{"compound": "ClSTi", "space_group": "#59", "system": "wavelength: 633, thickness: 10", "method": "r2SCAN meta-GGA", "minimum principal-axis plasma energy ħω_p,min [eV]": 0.56, "ratio of the second-largest to the largest principal plasma energy": 0.62, "spectral width of the transparent region above the lowest plasmon frequency [eV]": 0.00, "reflectivity at 633 nm [%]": 19, "−ε′/ε″ (633 nm)": 0.00, "lightness L*": 55}
{"compound": "Lu2O7Sc3", "space_group": "#12", "method": "r2SCAN meta-GGA", "minimum principal-axis plasma energy ħω_p,min [eV]": 0.95, "ratio of the second-largest to the largest principal plasma energy": 0.46, "integrated solar absorptance A_sol of an optically flat surface [%]": 74, "luminous transmittance in daylight (10 nm film) [%]": 89, "−ε′/ε″ (633 nm)": 0.00, "reflectivity at 633 nm [%]": 15}
{"compound": "Ca3O8Sc4", "space_group": "#212", "method": "r2SCAN meta-GGA", "minimum principal-axis plasma energy ħω_p,min [eV]": 2.81, "ratio of the second-largest to the largest principal plasma energy": 1, "integrated solar absorptance A_sol of an optically flat surface [%]": 55, "luminous transmittance in daylight (10 nm film) [%]": 96, "−ε′/ε″ (633 nm)": 0.06, "reflectivity at 633 nm [%]": 20}
{"compound": "Mg5O4Si", "space_group": "#166", "method": "r2SCAN meta-GGA", "minimum principal-axis plasma energy ħω_p,min [eV]": 0.43, "ratio of the second-largest to the largest principal plasma energy": 1, "integrated solar absorptance A_sol of an optically flat surface [%]": 48, "luminous transmittance in daylight (10 nm film) [%]": 82, "−ε′/ε″ (633 nm)": 1.03, "reflectivity at 633 nm [%]": 53}
{"compound": "Ca3NNa5Sb", "space_group": "#99", "system": "wavelength: 800, thickness: 10", "method": "r2SCAN meta-GGA", "minimum principal-axis plasma energy ħω_p,min [eV]": 0.20, "ratio of the second-largest to the largest principal plasma energy": 1, "reflectivity at 800 nm [%]": 73, "−ε′/ε″ (800 nm)": 2.12, "lightness L*": 54, "redness (a*)": 21}
{"compound": "Cu2Ge3Li6Zn", "space_group": "#44", "method": "r2SCAN+rVV10", "minimum principal-axis plasma energy ħω_p,min [eV]": 5.51, "ratio of the second-largest to the largest principal plasma energy": 0.97, "integrated solar absorptance A_sol of an optically flat surface [%]": 37}
{"compound": "Ca3O4Y", "space_group": "#139", "system": "wavelength: 633, thickness: 10", "method": "DFT (PBEsol)", "minimum principal-axis plasma energy ħω_p,min [eV]": 3.74, "ratio of the second-largest to the largest principal plasma energy": 1, "spectral width of the transparent region above the lowest plasmon frequency [eV]": 2.74, "reflectivity at 633 nm [%]": 67, "−ε′/ε″ (633 nm)": 2.30, "lightness L*": 54}
{"compound": "AgO2Pb", "space_group": "#166", "method": "r2SCAN meta-GGA", "minimum principal-axis plasma energy ħω_p,min [eV]": 1.88, "ratio of the second-largest to the largest principal plasma energy": 1, "integrated solar absorptance A_sol of an optically flat surface [%]": 76, "luminous transmittance in daylight (10 nm film) [%]": 68, "−ε′/ε″ (633 nm)": 0.00, "reflectivity at 633 nm [%]": 23}